{"formula": "magnesium cobalt platinum boride (MgCoPt2B)", "sg": "P4/mmm", "xc": "DFT-HSE06", "remark": "without LO-TO splitting", "highest phonon wavenumber at q = 0 (without LO–TO splitting) [cm⁻¹]": 573}
{"formula": "Ag-Au compound Ag5Au2", "sg": "I4/mmm", "xc": "EAM (force field)", "remark": "without LO-TO splitting", "highest phonon wavenumber at q = 0 (without LO–TO splitting) [cm⁻¹]": 166}
{"formula": "rubidium silver lanthanum chloride (Rb2AgLaCl6)", "sg": "Fm-3m", "case": "in the Cs2AgLaCl6 lattice", "xc": "DFT-PBEsol", "remark": "without LO-TO splitting", "highest phonon wavenumber at q = 0 (without LO–TO splitting) [cm⁻¹]": 289}
{"formula": "yttrium tin nitride (YSn3N4)", "sg": "P6_3/mmc", "xc": "DFT-PBEsol", "remark": "without LO-TO splitting", "highest phonon wavenumber at q = 0 (without LO–TO splitting) [cm⁻¹]": 590}
{"formula": "strontium manganese oxide (Sr2MnO3)", "sg": "C2/c", "xc": "rigid-ion Morse (force field)", "remark": "not the ground state; without LO-TO splitting", "highest phonon wavenumber at q = 0 (without LO–TO splitting) [cm⁻¹]": 659}
{"formula": "MoTi4C2N3", "sg": "R3m", "xc": "PET-OMat-S (machine-learned potential)", "remark": "without LO-TO splitting", "highest phonon wavenumber at q = 0 (without LO–TO splitting) [cm⁻¹]": 680}
{"formula": "C3H6N8", "sg": "P-1", "case": "external pressure of 0.5 GPa", "xc": "rVV10", "remark": "without LO-TO splitting", "highest phonon wavenumber at q = 0 (without LO–TO splitting) [cm⁻¹]": 3384}
{"formula": "La-Co-Pb compound LaCoPb2", "sg": "Cmcm", "xc": "PET-OMat-S (machine-learned potential)", "remark": "without LO-TO splitting", "highest phonon wavenumber at q = 0 (without LO–TO splitting) [cm⁻¹]": 222}
{"formula": "Ag8SbP2", "sg": "C2/m", "xc": "DFT-PBEsol", "remark": "without LO-TO splitting", "highest phonon wavenumber at q = 0 (without LO–TO splitting) [cm⁻¹]": 309}
{"formula": "tin lead cadmium selenide (Sn2PbCdSe4)", "sg": "Cmmm", "xc": "DFT-PBEsol", "remark": "without LO-TO splitting", "highest phonon wavenumber at q = 0 (without LO–TO splitting) [cm⁻¹]": 147}
{"formula": "La2SrTe2F4", "sg": "I4/mmm", "xc": "SevenNet-0+D3(BJ) (machine-learned potential)", "remark": "without LO-TO splitting", "highest phonon wavenumber at q = 0 (without LO–TO splitting) [cm⁻¹]": 301}
{"formula": "Mg-Ti-Ga compound MgTiGa2", "sg": "P4/mmm", "xc": "PET-MAD-S 1.6 (machine-learned potential)", "remark": "without LO-TO splitting", "highest phonon wavenumber at q = 0 (without LO–TO splitting) [cm⁻¹]": 311}